Q: What does DFT-HSE06 give for an extra carbon atom in an interstitial position near the SiO2/SiC(11-20) boundary (4H polytype) (0.8 Å into the amorphous SiO2 from interface 1, bonded to 1 C + 1 O at charge +2, bonded to 1 C + 1 O + 1 Si at charge 0) (remark: one site in one model; a metastable level; this method missed its lab check)?
A: The (+1/0) charge transition level above the VBM of amorphous SiO2 is 3.01 eV and the EC − Et (+1/0, a-SiO2) is 4.46 eV.